DFT results

PBEsol on r2SCAN+rVV10 geometries gives a freestanding (100)-oriented ZrO2 thin film 6 cation layers thick, cut from the ferroelectric orthorhombic Pca2_1 phase (P ∥ c, 1 × (O → 2 Cl) per face, 26 Å² cell) (remark: not checked against measurements) a γ_surf (mean of both faces, relative to the crystal and free HCl and H2O at 0 K) of 0.88 J m⁻², an E_rel w.r.t. bulk monoclinic P21/c, HCl(g) and H2O(g) at 0 K of 288.6 meV per cation, an energy of the uncleaved crystal above the bulk monoclinic phase (space group P21/c) of 52.3 meV per cation, an oxygen-to-chlorine substitution energy of the bare film per O replaced by 2 Cl (reactant HCl, byproduct H2O, negative if favorable) of -0.922 eV and an absolute difference in E_vac between the top and bottom surfaces of 0.00 eV. HSE predicts that a defect pair of F incorporated on the O sublattice and a missing Al atom in α-Al2O3 (most stable geometry for each charge state) (remark: the supercell may bias an open shell's anisotropy; not checked against measurements) has a lowest principal value of the force dipole tensor at defect charge q = 0 (positive when it dilates the crystal) of 3.8 eV, a second-largest principal component of the elastic dipole tensor for charge state 0 (positive if the defect expands the lattice) of 6.7 eV and a largest eigenvalue of the defect force-dipole tensor at charge 0 (positive when the defect expands the lattice) of 8.5 eV.